Simulation summary

[DFT (PBEsol)] the fcc Cu(111) / about 10 Å of melt-quenched Ta3SiN2 / fcc Cu(111) junction, the lowest in energy of 3 small samples, listed from the bottom up, close-packed rows parallel, the two leads twinned (remark: the same calculation in r2SCAN missed its lab check; a learned potential made the glass): rigid work of separation (at the weakest rigid cut) = 2.98 J/m², relaxed work of separation (at the weakest rigid cut) = 2.50 J/m², rigid work of separation (between the lower Cu and the Ta3SiN2) = 2.98 J/m², rigid work of separation (between the Ta3SiN2 and the upper Cu) = 3.38 J/m²
[PBE0-D3(BJ)] gaseous Mo(O)HBr3: Mo-O distance (centre to ligand) = 1.641 Å, Mo-H distance (centre to ligand) = 1.660 Å, Mo-Br distance (centre to ligand) = 2.418 Å, intrinsic atomic orbital charge on the central Mo = 1.22 e, Bader charge on the central Mo = 2.06 e